When one added water molecule (whole or as two hydroxyls) in amorphous In-Ga oxide (In:Ga = 3:1) (mean over sites beside voids, Fermi level at the conduction band minimum, against water vapour) is calculated with HISS (remark: a learned potential made the glass; not checked against measurements, and a related check on crystals missed; without dispersion), the formation energy (charge 0, as two hydroxyls) is -1.02 eV and the formation energy (charge 0, as a whole molecule) is -0.33 eV.

When the reaction Mo(CO)6 → Mo(CO)5* + CO at a full inhibitor layer of butyltrihydroxysilane (bound by Si(nBu)(OH)3 + H* → SiC4H11O2* + H2O; 2.8 per nm²), less one molecule per cell, on amorphous SiO₂ film surface with an areal OH density of 4.1/nm² (supercell area of 1.45 nm²) is calculated with r²SCAN+rVV10 (remark: not checked against measurements; one patch of a glass that a learned potential made; the separated products may be too high; the slab has a lower form), the ΔE_rxn (separated reactants → separated products) is 0.50 eV.

We ran scalar-relativistic r²SCAN on a neutral Ni atom interacting with a neutral I atom in vacuum (lowest-lying electronic state obtained) and found that its HOMO level at 0.3 Å separation is -3.34 eV, its HOMO level at 0.35 Å separation is -3.99 eV, its HOMO level at 0.4 Å separation is -6.23 eV, its HOMO level at 0.45 Å separation is -2.36 eV, its HOMO level at 0.5 Å separation is -1.93 eV and its HOMO level at 0.6 Å separation is -2.37 eV.

We ran rev-vdW-DF2 on CH3N(CH3)CH2C(CH3)O adsorbed on Al/Ni-terminated NiAl(110) (remark: this method missed its lab check on binding energies) and found that its ΔG_ads (harmonic approximation, 200 °C, 10 Pa) is 0.02 eV, its ΔG_ads (harmonic approximation, 300 °C, 10 Pa) is 0.35 eV and its ΔG_ads (harmonic approximation, 400 °C, 10 Pa) is 0.68 eV.

We ran r²SCAN+rVV10 on BF₃ adsorbed on silicon (100)-(2×1) with one OH and one H on every dimer, the OH groups lined up on the same side of the row (molecular adsorption, coverage 0.85 nm⁻²) and found that its d_min(B_ads-O_surf) is 1.59 Å, its shortest hydrogen bond donated by surface O-H groups, H···F distance is 1.83 Å and its maximum adsorption-induced B–F bond length change is 0.075 Å.

When a Cᵢ center in zinc-blende SiGe (space group F-43m) (an ordered alloy, charge -1, spin 1/2, about Cs symmetry, nucleus: Si with 1 C at 1.78 Å and 3 Ge at 2.37 to 2.49 Å, 3.07 Å from the atom with the most spin) is calculated with HSE (remark: the isotropic part lacks core polarization), the weakest principal silicon-29 hyperfine coupling is -69.1 MHz, the ²⁹Si principal hyperfine coupling constant (intermediate in magnitude) is -69.8 MHz and the ²⁹Si A-tensor eigenvalue of greatest magnitude is -73.3 MHz.

We ran r²SCAN on polar orthorhombic (Pca21) ZrO2 ((001) film at -3% biaxial strain, uniform polarization reversal through the tetragonal structure) (remark: the same calculation in r2SCAN+rVV10 missed its lab check; real films switch at far lower fields) and found that its Ec,int from the path's maximum slope, forward direction is 12.4 MV/cm and its intrinsic coercive field from the maximum slope of the switching path, backward is 12.4 MV/cm.

When a neutral Ne atom interacting with a neutral V atom in vacuum (lowest-lying state found, measured from the free-atom dissociation limit) is calculated with scalar-relativistic PBE0 (remark: not checked against measurements), the two-body interaction energy at 1.5 Å separation is 4.922 eV, the two-body interaction energy at 1.6 Å separation is 3.060 eV, the two-body interaction energy at 1.8 Å separation is 1.211 eV, the two-body interaction energy at 2 Å separation is 0.522 eV, the two-body interaction energy at 2.2 Å separation is 0.259 eV and the two-body interaction energy at 2.4 Å separation is 0.147 eV.

We ran r²SCAN on vacancy-compensated Ca-doped Pca2₁ HfO₂, Ca on 3.12% of cation sites and vacancies on 1.56% of O sites (ε = +1% (biaxial), (111) film, Hf₃₁CaO₆₃ SQS supercell, uniform P reversal, spacer and polar layers trading places) (remark: not checked against measurements) and found that its energy of the switched state relative to the initial state, with the dopant sites unchanged is 13.2 meV per formula unit and its c-axis spontaneous polarization, half the polarization change on switching is 46.3 μC cm⁻².

When an M-phase (P21/c) Hf₀.₅Zr₀.₅O₂ (-101) film with 8 layers of metal ions and vacuum on both sides (alternating Hf and Zr planes, 3 HF adsorbed per 35 Å² cell on each surface) is calculated with r²SCAN+rVV10 (remark: not checked against measurements; sensitive to the arrangement of H; the k-mesh can miss a band edge), the bulk-referenced electron affinity (average of the two surfaces) is 3.79 eV.

We ran RPBE on W on Au's site next to a vacancy of Au in Au (space group Fm-3m) (in the lowest form on its migration path) and found that its m_loc (solute) is 1.3 Bohr magnetons and its difference in total spin moment between the defective and perfect supercells, M(defect) − M(perfect) is 2.2 Bohr magnetons.

We ran r²SCAN+rVV10 on magnesium and silicon co-doped GaN, rocksalt phase, at 4.17% and 4.17% of the cation sites, respectively (0 GPa, Ga₄₄Mg₂Si₂N₄₈ quasirandom supercell, single configuration) and found that its CN_eff(Ga) is 5.9, its mean bond length at Ga sites is 2.101 Å, its CN_eff(Si) is 6.0, its mean bond length at Si sites is 1.954 Å, its CN_eff(Mg) is 6.0 and its mean bond length at Mg sites is 2.174 Å.

When the vapor-phase ligand metathesis of CrO₂Cl₂ with Zn(C₂H₅)₂ giving CrO₂(C₂H₅)Cl and Zn(C₂H₅)Cl is calculated with transition-state theory with Eckart tunneling on ωB97M-V//ωB97X-D3(BJ) (remark: not checked against measurements), the base-10 logarithm of the limiting high-pressure rate constant k∞ in cm³ molecule⁻¹ s⁻¹ at 100 °C is -20.0, the base-10 logarithm of the limiting high-pressure rate constant k∞ in cm³ molecule⁻¹ s⁻¹ at 200 °C is -19.1, the base-10 logarithm of the limiting high-pressure rate constant k∞ in cm³ molecule⁻¹ s⁻¹ at 300 °C is -18.5 and the base-10 logarithm of the limiting high-pressure rate constant k∞ in cm³ molecule⁻¹ s⁻¹ at 400 °C is -18.0.

We ran rev-vdW-DF2 on the reaction Ru(tmm)(CO)2* → Ru(tmm)(CO)* + CO* on Ru(10-11) (tmm: trimethylenemethane) and found that its Ru–C distance in the transition state, breaking bond is 2.41 Å, its absolute value of the transition-state imaginary frequency, frozen slab is 127 cm^-1, its net Bader charge on the adsorbate in the activated complex is -0.95 e and its ΔZPE‡ (forward) is -0.02 eV.

We ran scalar-relativistic r²SCAN on a neutral Sb atom interacting with a neutral Te atom in vacuum (lowest-lying state found, measured from the free-atom dissociation limit) (remark: not checked against measurements) and found that its two-body interaction energy at 0.8 Å separation is 763.7 eV, its two-body interaction energy at 0.9 Å separation is 486.8 eV, its two-body interaction energy at 1 Å separation is 309.6 eV, its two-body interaction energy at 1.1 Å separation is 199.2 eV, its two-body interaction energy at 1.2 Å separation is 130.6 eV and its two-body interaction energy at 1.3 Å separation is 86.99 eV.

When the gas-phase dissociative ionization e⁻ + YMeCl2 → YMeCl + Cl⁺ + 2 e⁻ is calculated with CCSD(T)//ωB97X-D3(BJ) (remark: not checked against measurements), the thermochemical threshold at 0 K is 18.26 eV.